{"compound": "SiHI₂ coadsorbed with a pre-existing acetylacetonate adlayer (2.6 acac per nm²) on a Co/Si-terminated CoSi(100) slab", "system": "1.56 nm² cell, acac: acetylacetonate", "method": "rev-vdW-DF2", "remark": "this method missed its lab check on clean surfaces; the clean surface's cell may differ in width", "change in adsorption energy from the clean surface (positive if weaker) [eV]": 1.42}
{"compound": "H-decorated C_Si near the (001) Si–HfO₂ interface", "system": "3.2 Å deep in Si, interface 1, top HfO₂/Si(001) interface", "method": "HSE06", "remark": "one site in one model; not checked against measurements", "binding energy (positive if bound) relative to a free H atom (charge 0 before and after) [eV]": 1.86, "binding energy (positive if bound) relative to a free H atom (Fermi level at the CBM of Si) [eV]": 2.33}
{"compound": "wurtzite AlN", "system": "(S_N–Ga_Al) defect complex, charge 0, spin 1/2, about Cs symmetry, nucleus: N with 3 Al at 1.86 to 1.88 Å and 1 Ga at 1.97 Å, 1.97 Å from the atom with the most spin", "method": "HSE06", "principal ¹⁴N hyperfine value (smallest in size) [MHz]": 36.3, "principal ¹⁴N hyperfine value (middle in size) [MHz]": 36.6, "principal ¹⁴N hyperfine value (largest in size) [MHz]": 44.6, "core-polarization part of the isotropic ¹⁴N hyperfine coupling [MHz]": -1.96}
{"compound": "diffusive transport of Ag in a bulk bcc Mo matrix", "method": "PBEsol", "remark": "the same calculation in r2SCAN missed its lab check", "energy of the substitutional Ag above the most stable state of Ag there [eV]": 0.00, "energy of the pair of substitutional Ag and a vacancy on Mo sites above the most stable state of Ag there [eV]": 2.50}
{"compound": "amorphous 2:3:1 indium-gallium-zinc oxide", "system": "Ga atom (bonded to 5 O; 3.91 Å from the defect) at an O vacancy holding two H (charge +2; as one H on metal and a hydroxyl; the missing O was bonded to 1 In, 2 Ga and 1 Zn; nearest metals Ga at 1.8 Å, Ga at 2.3 Å, In at 2.4 Å, Zn at 2.8 Å and Ga at 3.4 Å)", "method": "LAK on r2SCAN geometries", "remark": "such values missed their lab check; a learned potential made the glass", "quadrupole coupling C_Q of ⁷¹Ga [MHz]": -12.8}
{"compound": "clean Si₀.₅Ge₀.₅(100)-p(2×2) with buckled dimers", "system": "Mo atom (bonded to 2 O and 2 Cl, and to Ge of the surface) of intact adsorbed MoO2Cl2, adsorbate coverage of 0.82 per nm²", "method": "r2SCAN on r2SCAN+rVV10 geometries", "remark": "one random arrangement of the alloy; at best metastable, as a reacted form is lower; less sure, as electrons probably drifted into a level that the hole pulls down", "Bader charge of Mo (with the core hole, counting its charge) [e]": 1.70, "adsorbate's gain of Bader electrons with the core hole (which overstates the charge transfer)": 0.88}
{"compound": "hexagonal B2 Hf1", "space_group": "P6/mmm", "system": "interstitial Be (Beᵢ) diffusion", "method": "RPBE on r2SCAN geometries", "remark": "not checked against measurements; may not be converged with the cell's size", "solution energy at the highest saddle (against bulk Be) [eV]": 7.66}
{"compound": "tetragonal (P42/nmc) Hf0.5Zr0.5O2 with Eu on 12.5% of the cation sites and compensating vacancies on 3.12% of the O sites", "system": "stress-free, one quasi-random Hf14Zr14Eu4O62 cell", "method": "HSE06 on r2SCAN+rVV10 geometries", "remark": "not checked against measurements; the tetragonal cell is distorted, and is tetragonal only on average; nearer to cubic than to tetragonal; 4f levels left out", "highest filled level relative to the polar Pca21 phase's (aligned at the anions) [eV]": -0.01, "lowest empty level relative to the polar Pca21 phase's (aligned at the anions) [eV]": 0.32}
{"compound": "(100)-oriented TiN with 8.4 × 10¹⁴ hydrogen atoms/cm² added to its bare surface", "system": "recoil ejection of TiH from the surface, TiH launched outward along the surface normal with 8.8 eV, all its atoms moving at one velocity, 4 Ti-N and 1 Ti-H surface bonds, Ti 2.78 Å below the highest atom, 0.71 nm² cell at 0 K, single run", "method": "r2SCAN molecular dynamics", "largest displacement in the slab (as the TiH comes clear) [Å]": 0.81}
{"compound": "ZnInGaO4", "space_group": "R3m", "system": "Sr on In's site, ordered model, charge -1, no free-carrier scattering, 1e20 defects/cm³, averaged over directions", "method": "HSE06 (partly with r2SCAN force constants) + T-matrix and Boltzmann transport", "remark": "the same calculation in r2SCAN missed its lab check on dopants that give free carriers; the defect's scattering is probably a little low; the real, disordered material conducts heat much less well", "lattice thermal conductivity at 200 K [W/(m K)]": 39.0, "lattice thermal conductivity at 400 K [W/(m K)]": 16.4, "lattice thermal conductivity at 600 K [W/(m K)]": 10.3}
{"compound": "MoO₂Cl₂ adsorbed on GaN(10-10) whose surface Ga and N atoms each bind a single F and a single H, respectively", "system": "coverage 1.01 per nm², reacted: MoO2FCl2 (with F from the surface, on F and Ga)", "method": "RPBE-D3//r2SCAN+rVV10", "remark": "not checked against measurements; other products may be lower", "reactive adsorption energy from the gas (negative if exothermic) [eV]": -0.87}
{"compound": "tetragonal rutile SnO₂", "system": "Au_Sn, ground-state structure at each charge state q", "method": "HSE06", "remark": "the spin is unsure; not checked against measurements", "transition level above valence band (0/-1) [eV]": 2.57, "pressure coefficient of the transition level's height above the valence band (0/-1) [meV/GPa]": 37, "pressure coefficient of the transition level's depth below the conduction band (0/-1) [meV/GPa]": 19}
{"compound": "α-quartz SiO2", "space_group": "P3221", "system": "S on O's site next to Sn on Si's site, charge +3, spin 1/2, about C1 symmetry, nucleus: O with 1 S at 1.55 Å and 1 Si at 1.75 Å, 1.55 Å from the atom with the most spin", "method": "r2SCAN on HSE06 geometries", "remark": "in a test radical the isotropic part was over 25% off the all-electron value", "isotropic ¹⁷O hyperfine coupling a [MHz]": -25.1, "axial ¹⁷O hyperfine coupling b (A∥ = a + 2b) [MHz]": -25.8}
{"compound": "zincite (ZnO)", "system": "(V_Zn–Ag_Zn) defect complex, total magnetic moment 1 μB for q = 0 and 0 μB for q = -1", "method": "DD-r2SCAN", "remark": "a lower electronic state was found; such values missed their lab check", "emission width at 0 K (electron capture at charge 0) [eV]": 0.46}
{"compound": "Ge(110), with one H on each top Ge atom", "system": "etch step (*Ge)GeH3 + H(g) → *Ge• + GeH4(g) (H• breaking the last Ge-Ge back bond; once the site has reacted with 2 H2), 1.36 nm² cell", "method": "r2SCAN+rVV10", "zero-point correction to the reaction energy (from the separated reactants to the separated products) [eV]": 0.15}
{"compound": "m-HfO₂", "system": "(Sr_Hf–F_O) defect complex, S = 1/2 center of charge 0 and roughly C1 symmetry, on the O site coordinated by 3 Hf at 2.08 Å on average", "method": "PBEsol on HSE06 geometries", "remark": "this charge is never the stable one", "net spin on all the F atoms [electrons]": 0.00, "net spin on all the Hf atoms [electrons]": -0.01, "net spin on all the O atoms [electrons]": 1.00, "net spin on all the Sr atoms [electrons]": 0.02}
{"compound": "clean rutile TiO₂(110) surface", "system": "etch step *TiF + HF(g) → *TiF-F + H (on 1 O) (HF splitting its H-F bond; once the site has reacted with 1 HF), 1.15 nm² slab cell", "method": "ωB97M-V//r2SCAN+rVV10", "remark": "not checked against measurements; sensitive to the slab's thickness", "adsorption energy before reaction (negative if bound) [eV]": -0.84, "reaction energy (from the separated reactants to the product) [eV]": -0.23}
{"compound": "atomic P adlayer on Al/Ru-terminated RuAl(110)", "system": "slab cell with a surface area of 1.01 nm²", "method": "rev-vdW-DF2", "work function (13.8 per nm²) [eV]": 5.01, "mean Bader charge per adsorbate (13.8 per nm²) [e]": -0.26, "work function (15.8 per nm²) [eV]": 4.87, "mean Bader charge per adsorbate (15.8 per nm²) [e]": -0.19}
{"compound": "third transition state in the aqueous cleavage of the Ge-O bond of Ge(OH)3-OSiH3 (a cluster model of SiGe's oxide) by OH⁻", "system": "6 further explicit waters, etchant at 1 mol/L, associative path; at this point: Ge-O breaks", "method": "ωB97M-V/SMD//B3LYP-D4", "Ge-O Wiberg bond order (bond to the leaving group)": 0.16, "intrinsic atomic orbital charge on the central Ge [e]": 1.74, "intrinsic atomic orbital charge on the leaving O [e]": -1.05}
{"compound": "hexagonal ruthenium", "space_group": "P63/mmc", "system": "F-O complex (off-center substitutional F at the Ru site, interstitial O), supercell: 96 sites, separation: 3.36 Å, shared host neighbors: none, Ru neighbors: 3 for F, 4 for O", "method": "PBEsol on rescaled r2SCAN geometries", "remark": "not checked against measurements; may include binding to the vacancy beside F; the interaction reaches far, so further shells and periodic images may matter", "binding energy (positive if they attract) [eV]": 0.390}
{"compound": "cubic Ni1 Si2", "space_group": "Fm-3m", "system": "F bound to the Ni vacancy, F neighboring 2 Si, after a single Si hop from its own site to one normally held by Ni", "method": "r2SCAN", "vibrational energy ħω of F in the fixed host (lowest of three modes) [meV]": 23, "vibrational energy ħω of F in the fixed host (middle of three modes) [meV]": 40, "vibrational energy ħω of F in the fixed host (highest of three modes) [meV]": 52}
{"compound": "amorphous 3:1:1 indium-gallium-zinc oxide", "system": "Zn atom (neighbours O at 1.85, 1.86, 2.06 and 2.41 Å; nearest metal In at 2.87 Å; 2.63 Å from the defect) at an O vacancy (charge +2; the missing O was bonded to 2 In and 2 Zn; nearest metals Zn at 2.2 Å, In at 2.5 Å, Zn at 2.6 Å, In at 2.7 Å and Zn at 3.6 Å)", "method": "HSE06 ΔSCF on r2SCAN geometries", "remark": "not checked against measurements; a learned potential made the glass; without the cell's charged background, about 0.2 eV higher per unit of positive charge", "core-level Zn 2p binding-energy shift (relative to its element's mean in the defect-free film) [eV]": 0.89}
{"compound": "the gas-phase protolysis WH2Cp2 + CH3SH → WH2(CH3S)Cp + CpH", "method": "ωB97M-V//ωB97X-D3(BJ)", "remark": "this method missed its lab check on transition metals' reaction enthalpies", "reaction enthalpy at 298 K [kJ/mol]": 157.6, "Gibbs energy of reaction at 100 °C and 1 bar [kJ/mol]": 148.5, "Gibbs energy of reaction at 200 °C and 1 bar [kJ/mol]": 146.1, "Gibbs energy of reaction at 300 °C and 1 bar [kJ/mol]": 143.7, "Gibbs energy of reaction at 400 °C and 1 bar [kJ/mol]": 141.3}
{"compound": "non-crystalline La₂O₃", "system": "reaction La-O + NH3 → La-NH2 + H-O of one molecule with one La-O bond, attack at the La of one LaO6 unit, on a typical 2.36 Å bond whose leaving O is shared by 4 La at 100°, 120° and 133° to it", "method": "PBE0-D3(BJ) on r2SCAN+rVV10 geometries", "remark": "a learned potential made the glass; the attacked bond doesn't fully break; a higher saddle may lie on the way", "computed gap of the cell at Γ (at the transition state) [eV]": 5.48}